Calculated properties

When (Si, Ti)-codoped t-HfO2 (P42/nmc) with dopants on 3.12% and 3.12% of cation sites, respectively (fully relaxed, single Hf30SiTiO64 SQS) is calculated with r²SCAN+rVV10 (remark: the tetragonal cell is distorted, and is tetragonal only on average), the volume per cation site is 32.93 Å³. When Al0.75Sc0.25N (wurtzite), O content 12.5% of anion sites, compensating cation vacancies 4.17% of cation sites (stress-free, single Al34Sc12N42O6 special quasirandom structure, lowest-barrier path found without constraints for polarization reversal in 48 formula units) is calculated with r²SCAN+rVV10, the volume per cation site (at the transition state) is 22.58 Å³, the c/a ratio (at the transition state) is 1.527 and the computed band gap (at the transition state) is 3.06 eV. We ran r²SCAN+rVV10 on Al-doped, O-deficient Pca2_1 HfO2 with Al on 6.25% of cation sites and O vacancies on 1.56% (charge-compensating) plus 1.56% (uncompensated) of the O sites (fully relaxed, single Hf30Al2O62 SQS) and found that its volume per cation site is 32.66 Å³ and its mean polar displacement of the anions from their fluorite sites is 0.259 Å. We ran r²SCAN+rVV10 on layered hexagonal phase of AlN with an indium cation fraction of 33.3%, constrained to stay flat (Al32In16N48 SQS supercell, one configuration, coherent with wurtzite (0001) at +1% biaxial strain) and found that its volume per cation site is 22.38 Å³, its c/a ratio is 1.473 and its mean in-plane stress (positive if tensile) is -19.3 GPa. We ran r²SCAN+rVV10 on Ce-substituted Pca2₁ ZrO2, 6.25% of cation sites (biaxially strained (+2%) (111) film, single Zr30Ce2O64 SQS, coherent polarization reversal through the tetragonal structure) (remark: the tetragonal structure is distorted) and found that its volume per cation site (at the transition state) is 35.01 Å³ and its computed band gap (at the transition state) is 2.51 eV. We ran r²SCAN+rVV10 on polar orthorhombic (Pca21) HfO2 with Tb on 12.5% of the cation sites and compensating vacancies on 3.12% of the O sites (fully relaxed, single Hf28Tb4O62 SQS) and found that its volume per cation site is 33.99 Å³ and its mean polar displacement of the anions from their fluorite sites is 0.244 Å. When layered hexagonal phase of GaN with a scandium cation fraction of 16.7%, constrained to stay flat (Ga40Sc8N48 SQS supercell, one configuration, coherent with wurtzite (0001) at +3% biaxial strain) is calculated with r²SCAN+rVV10, the volume per cation site is 22.58 Å³, the c/a ratio is 1.410 and the mean in-plane stress (positive if tensile) is -5.5 GPa. We ran r²SCAN+rVV10 on Gd,Ge-codoped polar orthorhombic (Pca2_1) Hf0.5Zr0.5O2 with Gd on 12.5% and Ge on 6.25% of the cation sites and compensating vacancies on 3.12% of the O sites (fully relaxed, single Hf13Zr13Gd4Ge2O62 SQS) and found that its volume per cation site is 34.25 Å³ and its mean polar displacement of the anions from their fluorite sites is 0.228 Å. When polar orthorhombic (Pca21) HfO2 with Nd on 12.5% of the cation sites and compensating vacancies on 3.12% of the O sites (stress-free, single Hf28Nd4O62 special quasirandom structure, collective polarization reversal through the Pbcm intermediate with oxygen crossing the cation planes) is calculated with r²SCAN+rVV10 (remark: the polar phase is strongly distorted; includes an atom's hop to another site; 4f levels left out), the volume per cation site (at the transition state) is 33.81 Å³ and the computed band gap (at the transition state) is 3.63 eV. When Zn-Ta co-doped wurtzite AlN with 25% Zn and 12.5% Ta on the cation sites (stress-free, single Al30Zn12Ta6N48 special quasirandom structure, lowest-barrier path found without constraints for polarization reversal in 48 formula units) is calculated with r²SCAN+rVV10, the volume per cation site (at the transition state) is 22.74 Å³, the c/a ratio (at the transition state) is 1.606 and the computed band gap (at the transition state) is 1.65 eV. We ran r²SCAN+rVV10 on the tetragonal polymorph of Hf0.5Zr0.5O2 (P42/nmc) with cerium replacing 6.25% of the host cations (epitaxially strained to the (111) plane of the polar phase at 0% biaxial strain, in its own lowest-energy orientation, single Hf15Zr15Ce2O64 SQS) and found that its volume per cation site is 33.75 Å³ and its mean in-plane stress (positive if tensile) is 0.3 GPa. We ran r²SCAN+rVV10 on Zn-Zr co-doped wurtzite GaN with 25% Zn and 25% Zr on the cation sites (fully relaxed, single Ga24Zn12Zr12N48 SQS) and found that its volume per cation site is 24.78 Å³, its c/a ratio is 1.566 and its mean internal parameter u is 0.3884. We ran r²SCAN+rVV10 on tetragonal (P42/nmc) ZrO2 with Ti on 6.25% of the cation sites (clamped to the polar phase's (001) plane at +1% biaxial strain, in its own lowest orientation, one quasi-random Zr30Ti2O64 cell) (remark: the tetragonal cell is distorted, and is tetragonal only on average) and found that its volume per cation site is 34.19 Å³ and its mean in-plane stress (positive if tensile) is 2.7 GPa. We ran r²SCAN+rVV10 on polar orthorhombic (Pca21) Hf0.5Zr0.5O2 with La on 6.25% of the cation sites and compensating vacancies on 1.56% of the O sites ((111) film at +3% biaxial strain, one quasi-random Hf15Zr15La2O63 cell) and found that its volume per cation site is 35.27 Å³, its mean polar displacement of the anions from their fluorite sites is 0.233 Å and its mean in-plane stress (positive if tensile) is 7.8 GPa. We ran r²SCAN+rVV10 on polar orthorhombic (Pca21) Hf0.5Zr0.5O2 with Er on 6.25% of the cation sites and compensating vacancies on 1.56% of the O sites (stress-free, one quasi-random Hf15Zr15Er2O63 cell) and found that its volume per cation site is 33.83 Å³ and its mean polar displacement of the anions from their fluorite sites is 0.273 Å. We ran r²SCAN+rVV10 on samarium-doped ZrO2, antipolar orthorhombic phase (Pbca), 12.5% of cation sites doped, 3.12% of oxygen sites vacant as compensation (fully relaxed, single Zr28Sm4O62 SQS) and found that its volume per cation site is 34.66 Å³.